First-principles data

* CaC2-type yttrium dicarbide: PBEsol, harmonic minimum PBEsol ω_opt at Γ (< 0 if imaginary) 340 cm⁻¹, highest Γ-point phonon frequency without LO-TO splitting (PBEsol) 1645 cm⁻¹, lowest phonon frequency at cell-doubling q-points (PBEsol, negative if imaginary) 81 cm⁻¹, PBEsol minimum phonon frequency ω_min (negative if imaginary, otherwise set to 0) 0 cm⁻¹, highest phonon frequency calculated with PBEsol 1645 cm⁻¹, centroid of the PBEsol phonon density of states 434 cm⁻¹
* Y2Au2Sn (P42/mnm): PBEsol, harmonic minimum PBEsol ω_opt at Γ (< 0 if imaginary) 42 cm⁻¹, highest Γ-point phonon frequency without LO-TO splitting (PBEsol) 191 cm⁻¹, lowest phonon frequency at cell-doubling q-points (PBEsol, negative if imaginary) 36 cm⁻¹, PBEsol minimum phonon frequency ω_min (negative if imaginary, otherwise set to 0) 0 cm⁻¹, highest phonon frequency calculated with PBEsol 191 cm⁻¹, centroid of the PBEsol phonon density of states 104 cm⁻¹
* LaNi2 (I41/amd): PBEsol, harmonic minimum PBEsol ω_opt at Γ (< 0 if imaginary) 75 cm⁻¹, highest Γ-point phonon frequency without LO-TO splitting (PBEsol) 258 cm⁻¹, lowest phonon frequency at cell-doubling q-points (PBEsol, negative if imaginary) 38 cm⁻¹, PBEsol minimum phonon frequency ω_min (negative if imaginary, otherwise set to 0) 0 cm⁻¹, highest phonon frequency calculated with PBEsol 258 cm⁻¹, centroid of the PBEsol phonon density of states 130 cm⁻¹
* LaIrGe (I41md): PBEsol, harmonic minimum PBEsol ω_opt at Γ (< 0 if imaginary) 29 cm⁻¹, highest Γ-point phonon frequency without LO-TO splitting (PBEsol) 257 cm⁻¹, lowest phonon frequency at cell-doubling q-points (PBEsol, negative if imaginary) 18 cm⁻¹, PBEsol minimum phonon frequency ω_min (negative if imaginary, otherwise set to 0) 0 cm⁻¹, highest phonon frequency calculated with PBEsol 258 cm⁻¹, centroid of the PBEsol phonon density of states 122 cm⁻¹
* Ho3MgC (Pm-3m), at: R: PBEsol, harmonic minimum PBEsol ω_opt at Γ (< 0 if imaginary) 75 cm⁻¹, highest Γ-point phonon frequency without LO-TO splitting (PBEsol) 234 cm⁻¹, lowest phonon frequency at cell-doubling q-points (PBEsol, negative if imaginary) 25 cm⁻¹, PBEsol minimum phonon frequency ω_min (negative if imaginary, otherwise set to 0) 0 cm⁻¹, highest phonon frequency calculated with PBEsol 432 cm⁻¹, centroid of the PBEsol phonon density of states 161 cm⁻¹
* NaCaBi (Pnma), element: Na: PBEsol, harmonic minimum PBEsol ω_opt at Γ (< 0 if imaginary) 52 cm⁻¹, highest Γ-point phonon frequency without LO-TO splitting (PBEsol) 186 cm⁻¹, lowest phonon frequency at cell-doubling q-points (PBEsol, negative if imaginary) 39 cm⁻¹, PBEsol minimum phonon frequency ω_min (negative if imaginary, otherwise set to 0) 0 cm⁻¹, highest phonon frequency calculated with PBEsol 213 cm⁻¹, centroid of the PBEsol phonon density of states 113 cm⁻¹
* Tb2GeTe (R-3m): PBEsol, harmonic minimum PBEsol ω_opt at Γ (< 0 if imaginary) 99 cm⁻¹, highest Γ-point phonon frequency without LO-TO splitting (PBEsol) 179 cm⁻¹, lowest phonon frequency at cell-doubling q-points (PBEsol, negative if imaginary) 54 cm⁻¹, PBEsol minimum phonon frequency ω_min (negative if imaginary, otherwise set to 0) 0 cm⁻¹, highest phonon frequency calculated with PBEsol 192 cm⁻¹, centroid of the PBEsol phonon density of states 119 cm⁻¹
* Li2TbO2 (I4/mmm): PBEsol, harmonic minimum PBEsol ω_opt at Γ (< 0 if imaginary) 158 cm⁻¹, highest Γ-point phonon frequency without LO-TO splitting (PBEsol) 666 cm⁻¹, lowest phonon frequency at cell-doubling q-points (PBEsol, negative if imaginary) 68 cm⁻¹, PBEsol minimum phonon frequency ω_min (negative if imaginary, otherwise set to 0) 0 cm⁻¹, highest phonon frequency calculated with PBEsol 734 cm⁻¹, centroid of the PBEsol phonon density of states 373 cm⁻¹
* Na2Pb5Sn (P4/mmm): PBEsol, harmonic minimum PBEsol ω_opt at Γ (< 0 if imaginary) 37 cm⁻¹, highest Γ-point phonon frequency without LO-TO splitting (PBEsol) 155 cm⁻¹, lowest phonon frequency at cell-doubling q-points (PBEsol, negative if imaginary) 23 cm⁻¹, PBEsol minimum phonon frequency ω_min (negative if imaginary, otherwise set to 0) 0 cm⁻¹, highest phonon frequency calculated with PBEsol 157 cm⁻¹, centroid of the PBEsol phonon density of states 77 cm⁻¹
* beta1-NiZn: PBEsol, harmonic minimum PBEsol ω_opt at Γ (< 0 if imaginary) 224 cm⁻¹, highest Γ-point phonon frequency without LO-TO splitting (PBEsol) 267 cm⁻¹, lowest phonon frequency at cell-doubling q-points (PBEsol, negative if imaginary) 66 cm⁻¹, PBEsol minimum phonon frequency ω_min (negative if imaginary, otherwise set to 0) 0 cm⁻¹, highest phonon frequency calculated with PBEsol 279 cm⁻¹, centroid of the PBEsol phonon density of states 184 cm⁻¹
* NaSbN2 (R-3m), element: Sb: PBEsol, harmonic minimum PBEsol ω_opt at Γ (< 0 if imaginary) 135 cm⁻¹, highest Γ-point phonon frequency without LO-TO splitting (PBEsol) 564 cm⁻¹, lowest phonon frequency at cell-doubling q-points (PBEsol, negative if imaginary) 53 cm⁻¹, PBEsol minimum phonon frequency ω_min (negative if imaginary, otherwise set to 0) 0 cm⁻¹, highest phonon frequency calculated with PBEsol 633 cm⁻¹, centroid of the PBEsol phonon density of states 341 cm⁻¹
* TiMoB4 (P6/mmm): PBEsol, harmonic minimum PBEsol ω_opt at Γ (< 0 if imaginary) 190 cm⁻¹, highest Γ-point phonon frequency without LO-TO splitting (PBEsol) 857 cm⁻¹, lowest phonon frequency at cell-doubling q-points (PBEsol, negative if imaginary) 100 cm⁻¹, PBEsol minimum phonon frequency ω_min (negative if imaginary, otherwise set to 0) 0 cm⁻¹, highest phonon frequency calculated with PBEsol 902 cm⁻¹, centroid of the PBEsol phonon density of states 505 cm⁻¹